| crystal | symmetry | system | functional | result |
|---|---|---|---|---|
| K₂NiPbO₄ | P2/m, no. 10 | ↑↓↑↓ spin stacking of (010) planes | GAM | net spin moment 0.0 μB per atom |
| Nb₂NiBi | P2₁/m, no. 11 | - | v2-sregTM | theoretical bandgap energy 0.0 eV |
| anti-CdI2-type Ti2O | P-3m1 | +1% uniaxial strain along [0001] | r2SCAN meta-GGA | DOS near E_F (about ±0.2 eV) 0.335 states/eV per atom; Fermi velocity averaged over the Fermi surface 4.140 10⁵ m/s; strain energy 1.165 meV/atom; σ (uniaxial, tension positive) 3.109 GPa |
| C₂₀H₁₆Br₂ | P-1, no. 2 | biaxial ε_∥ = +0.8%, (001) plane | HSE06+D3 | maximum first-shell bond length around hydrogen 1.085 angstrom; perpendicular strain ε_⊥ along the (001) normal -0.568 % |